First-principles data

[Pt(C2H8N2)2]²⁺ complex in water, square planar, singlet, ligand bound by 4 amine N; ligand, in any protonation state: ethylenediamine | B3LYP-D4/C-PCM with no outer waters | bond length from Pt to the ligand's amine N 2.073 Å